First-principles data

r²SCAN+rVV10 gives CaHg2Cd2O4(OH)Cl (space group C2/m) a ρ of 6.89 g cm⁻³, an E_compound − E_competing phases of 62 meV per atom and a cohesion energy of 3.35 eV/atom.